Compound; System; Method; Remark; Transition level above valence band of monolayer MoS2 (-1/-2) [eV]
near-interface S vacancy complexed with 2 H atoms at a-SiO2/monolayer MoS2; d = 1.5 Å from interface 1 into ML MoS2; TASK; "one site in one model; one charge is only metastable; includes a wider rearrangement of the stack; the same calculation in HSE06 missed its lab check"; 2.31